r2SCAN on HSE06 geometries predicts that a Ga atom occupying an Al lattice site adjacent to a Mg atom occupying an Al lattice site in AlN (charge 0, spin 1/2, about Cs symmetry, nucleus: N with 3 Al at 1.84 to 1.88 Å and 1 Mg at 1.99 Å, 3.31 Å from the atom with the most spin, mean of 2 alike) (remark: in a test radical the isotropic part was over 25% off the all-electron value) has a ¹⁴N Fermi contact hyperfine constant of 2.69 MHz and a ¹⁴N anisotropic hyperfine constant b (A∥ = a + 2b) of 2.69 MHz.
DD-PBE0 on HSE06 geometries predicts that a K atom occupying a Ga lattice site in GaN (charge -1, spin 1/2, about Cs symmetry, nucleus: N with 3 Ga at 1.94 to 1.96 Å and 1 K at 2.33 Å, with the most spin) has a ¹⁴N Fermi contact hyperfine constant of 28.8 MHz, a ¹⁴N anisotropic hyperfine constant b (A∥ = a + 2b) of 38.4 MHz, a ¹⁴N NQCC of 3.72 MHz and a spin-up minus spin-down electron count in the atom's Voronoi cell of 0.802 electrons.